CuZnO2 [No. 156], +2% axial strain in the [1-100] direction / r²SCAN / V/N 12 Å³/atom
CoFe [No. 12] / GGA-PBEsol / average of the 12 shortest interatomic distances from the Co site 2.407 Å
C4Se6 [P21/c], at 1 GPa / r2SCAN+D3(BJ) (remark: doubtful) / hole conductivity effective mass (directional harmonic mean) 1.468 m0
K3BSb2 [No. 15] / r²SCAN / V/N 37 Å³/atom